Simulation summary

r2SCAN on r2SCAN+rVV10 geometries run on a-SiO₂ with OH coverage of 4.1 nm⁻², C atom (in C12H33HfN4; bonded to 2 H, N and C; C-N 1.46 Å, C-C 1.53 Å; one of 3 alike) of reacted Hf(NEtMe)4 (turned into C12H33HfN4 (with H from the slab, on O)), surface coverage 0.69 nm⁻² (remark: one small patch, and a learned potential made the glass; the surface is metastable, as it has a lower form; other products may be lower) finished: Bader charge on C in the ground state = 0.34 e, Bader atomic charge q(C) in the core-hole final state, hole charge counted = -0.73 e, Bader electrons gained by the adsorbate upon core-hole creation (overestimates the charge transfer) = 0.07, initial-state C 1s CLS range over like atoms (max − min) = 0.18 eV
transition-state theory on r2SCAN+rVV10 run on phosphorus-doped oxide (PSG) with 1 P per 8 Si (Si₃₂P₄O₇₄ cell), one CO molecule, diffusion bottleneck in a single cell, its center 2.24 Å from the closest atom of the guest-free glass, closest contact d(C–O) = 2.58 Å (remark: not checked against measurements; the glass is a bond-switching model; what the saddle joins is unconfirmed; the top is approximate, as no saddle converged; uncertain by an order of magnitude or more; a real film may be far more permeable) finished: log10 of that cell's dilute-gas permeability in mol/(m s Pa) at 25 °C = -28.6, log10 of that cell's dilute-gas permeability in mol/(m s Pa) at 200 °C = -23.8, log10 of that cell's dilute-gas permeability in mol/(m s Pa) at 400 °C = -21.3, log10 of that cell's dilute-gas permeability in mol/(m s Pa) at 900 °C = -18.7
DFT-LDA run on monoclinic (P21/c) Hf0.5Zr0.5O2 with Sc on 6.25% of the cation sites and compensating vacancies on 1.56% of the O sites, clamped to the polar phase's (111) plane at 0% biaxial strain, in its own lowest orientation, one quasi-random Hf15Zr15Sc2O63 cell (remark: not checked against measurements; the monoclinic phase is strongly distorted) finished: energy relative to the polar orthorhombic Pca2_1 film = 54.2 meV per formula unit
r2SCAN-D4/SMD//B3LYP-D4 with no outer waters run on aqueous conversion of [VO2(H2PO4)(H2O)3] (distorted octahedral, singlet, ligand bound by 1 phosphoryl O, protonated at phosphoryl O ×2) to [VO(H2PO4)(OH)2] (tetrahedral, singlet, ligand bound by 1 phosphoryl O, protonated at phosphoryl O ×2), balanced by liquid water; ligand, in any protonation state: phosphate (remark: not checked against measurements) finished: change in standard Gibbs free energy at 25 °C = -19.9 kJ/mol
rev-vdW-DF2//r2SCAN+rVV10 run on non-crystalline Si₃N₄ with 4.3 surface NH₂ and 4.3 surface NH per square nanometer, phenol adsorbed, A = 1.16 nm² per cell (remark: not checked against measurements; one patch of a glass that a learned potential made; the slab has a lower form) finished: adsorption energy for molecular (undissociated) adsorption, negative if favorable = -1.01 eV
HISS run on wurtzite GaN, Ga-site Li (Li_{Ga}), total spin moment of 2 μB in the 0 charge state and 1 μB in the -1 charge state (remark: such values missed their lab check) finished: vertical optical emission energy, conduction band to defect, charge 0 before capture = 2.19 eV, vertical photoionisation energy for electron release from charge state -1 = 3.82 eV, vertical photoluminescence energy for hole capture at charge -1 = 0.24 eV, optical ionization energy (vertical) for hole detrapping from charge 0 = 1.87 eV
RPBE//r2SCAN+rVV10 run on α-Al₂O₃ (0001), clean surface, ligand transfer O* + CF4 → O-CF3* + F*, which hands F to a top Al atom (originally bonded to 3 O), surface area of 1.37 nm² per cell (remark: not checked against measurements; other bonds change too) finished: reaction energy relative to the separated reactants = -2.01 eV
optB88-vdW on rev-vdW-DF2 geometries run on clean Ru(0001), ordered monolayer of the carboxylic acid C13H10O2 (R-COOH → RCOO* + ½ H2, R = biphenyl-4-yl), 2-molecule cell, 3.97 molecules/nm² (remark: not checked against measurements; noisy by about 0.05 eV) finished: work function Φ of the uncoated substrate = 5.33 eV
r2SCAN+rVV10 run on bare NiAl(110), HfCl4 adsorbed on a full inhibitor layer of aniline (bound by aniline → C6H6N* + ½ H2; 4.3 per nm²), 0.92 nm² cell (remark: not checked against measurements) finished: adsorption energy for molecular (undissociated) adsorption, negative if favorable = -0.43 eV
r2SCAN meta-GGA run on an extra Al atom in fluorosilicate glass (SiOF) with 7% F, charge 0, mean over cells (remark: the glass is a bond-switching model; charge or spin leaves the guest in some cells) finished: Q_Bader(Al) at the saddle point of the migration path = 1.09 e, total spin magnetic moment at the top of the migration barrier = 1 μB, shortest interatomic distance to Al at the migration transition state = 1.89 Å, deformation energy of the glass at the diffusion transition state = 4.97 eV
r2SCAN+rVV10//rev-vdW-DF2 run on dissociation of adsorbed CH₃NHCH₂C into adsorbed CH₃NHCHC and H on Ni(111) (remark: not checked against measurements) finished: reaction energy with each species adsorbed separately = -0.30 eV
B3LYP-D4/C-PCM with no outer waters run on monocation [Sc(HO₂)₂(H₂O)₄]⁺ in water solution, distorted dodecahedral, singlet, ligand bound by 2 O and 2 OH, protonated at coordinated O ×2; ligand, in any protonation state: peroxide finished: highest harmonic vibrational frequency = 3836 cm^-1
r2SCAN molecular dynamics run on initially bare monoclinic HfO2(-111), then modified (added HCl: 3.1 per nm²), recoil ejection of Cl from the surface, Cl recoil perpendicular to and away from the surface, outermost site, 1 Cl–Hf surface bond, cell area 1.31 nm², 0 K (remark: not checked against measurements; the fragment may still share charge with the slab where its flight was stopped) finished: estimated outward kinetic energy of the ejected Cl atom after a recoil of 6.016 eV = 0.06 eV
DD-RSH-CAM run on tetragonal ordered Ge₀.₂₅Si₀.₇₅ (P4̄m2, no. 115), Ta in an interstitial position (Taᵢ), ordered alloy (remark: a lower state may be missing; this method missed its lab check on levels) finished: ZPL (h⁺ capture at q = 0) = 0.45 eV, E_rel (h⁺ capture at q = 0) = 0.08 eV, peak emission energy E_em for hole capture at charge 0 (if radiative) = 0.37 eV, full width at half maximum of the emission band at 300 K for hole capture at charge 0 = 0.15 eV
HSE06 on r2SCAN geometries run on amorphous mixed oxide of indium, gallium and zinc in the atomic proportions 10:1:1, In atom (bonded to 7 O; to 6 O without the defect; 2.40 Å from the defect) at interstitial H (charge -1; as a hydroxyl; nearest metals Ga at 2.4 Å, In at 2.4 Å, Zn at 2.6 Å, In at 2.8 Å and In at 3.1 Å) (remark: such values missed their lab check, which had only other elements; a learned potential made the glass; metals trap two of the electrons, and in HSE06 such forms are almost never as stable as charge +1; includes a lasting rearrangement of the glass) finished: indium-115 quadrupolar coupling C_Q = 97 MHz
r2SCAN+rVV10 run on MoO₂Cl₂/Si(100)-(2×1) with OH and H on opposite ends of each dimer and every OH on the same side of the row, molecularly adsorbed at 0.85 per nm² (remark: at best metastable, as a reacted form is lower in r2SCAN+rVV10) finished: shortest Mo_ads–O_surf bond distance = 2.26 Å, shortest donor-H-to-acceptor distance in O-H···O hydrogen bonds from the surface = 1.90 Å, largest change in Mo–Cl bond distance upon adsorption = 0.072 Å, largest change in Mo–O bond distance upon adsorption = 0.019 Å
RPBE//r2SCAN+rVV10 run on Cl-substituted a-InGaZnO₄ (initially bare, 6.0 O nm⁻² replaced, 2 Cl for each), surface area of 1.16 nm² per cell (remark: a rebuilt layer, which a real surface needn't reach; one patch of a glass that a learned potential made) finished: vacuum level shift relative to the unmodified surface, referenced to the electrostatic potential deep in the slab = 1.03 eV
PBE0-D3(BJ)//ωB97X-D3(BJ) run on gas-phase dissociative electron attachment e⁻ + Zn(NHtBu) → Zn + NHtBu⁻ (remark: not checked against measurements) finished: thermochemical threshold E_th(0 K) = 0.16 eV
HSE06 + Boltzmann transport with a constant mean free path run on cubic lanthanum rhodium silicide LaRhSi (P2₁3, no. 198), r2SCAN-relaxed structure (remark: the same calculation in r2SCAN missed its lab check) finished: low-field Hall coefficient R_0 at T = 295 K = 11.2 ×10⁻¹⁰ m³/C
r2SCAN meta-GGA run on Mn solute at the Σ3 (112)[11̄0] STGB in fcc Rh, on a Rh site at a distance of 3.6 Å from the grain boundary plane, 1 solute atom per 0.71 nm² of boundary (remark: this method missed its lab check) finished: solute segregation energy, referenced to a substitutional site in bulk Rh (negative values favour segregation) = -0.04 eV
r2SCAN on r2SCAN+rVV10 geometries run on gaseous tetrakis(diethylamido)hafnium (Hf(NEt2)4), C atom (bonded to 3 H and C; one of 8 alike), one molecule in free space finished: Bader charge on C in the ground state = -0.03 e, Bader atomic charge q(C) in the core-hole final state, hole charge counted = -1.13 e, initial-state C 1s CLS range over like atoms (max − min) = 0.13 eV
LAK on r2SCAN geometries run on amorphous In-Ga-Zn oxide (In:Ga:Zn = 5:1:6), O atom (bonded to 1 In, 1 Ga and 1 Zn; 3.00 Å from the defect) at an O vacancy holding one H (charge -1; as H on metal; the missing O was bonded to 1 In, 1 Ga and 1 Zn; nearest metals Ga at 1.6 Å, In at 2.2 Å, Zn at 2.9 Å, In at 3.3 Å and In at 3.5 Å) (remark: such values missed their lab check; a learned potential made the glass; it may ionize in a larger cell; metals trap two of the electrons, and in HSE06 such forms are almost never as stable as charge +1) finished: ¹⁷O QCC (C_Q) = 2.95 MHz
r2SCAN-D4//ωB97X-D3(BJ) run on gaseous TaHCl2, name: dichlorohydridotantalum (remark: the singlet is spin-contaminated, so the true gap is probably about twice this) finished: singlet energy relative to the triplet (without ZPE) = 0.14 eV
r2SCAN+rVV10 run on La in place of Hf at the head-to-tail 90° domain wall on (011) in polar orthorhombic (Pca21) HfO2, a twin that exchanges b and c, by the operation (a,c,b), charge -1, defect at (0, 0, 0) of the non-polar parent's cell, one defect per 74 Å² of wall, wall moving with oxygen staying in its cation tetrahedron (remark: not checked against measurements) finished: ΔE‡ for motion of the undefected domain wall, same area of wall = 0.069 eV